When Au$_4$Nb (space group I4/m, No. 87) (-1.6% strain applied along the [001] axis) is calculated with r²SCAN, the lattice parameter a is 6.453 Å, the c-axis lattice parameter is 4.170 Å, the ρ$_{calc}$ is 16.84 g/cc, the avg. NN distance r$_{NN}$ is 2.864 Å, the shortest Au–X distance (X in the first shell) is 2.863 Å and the maximum first-shell bond length around gold is 2.966 Å.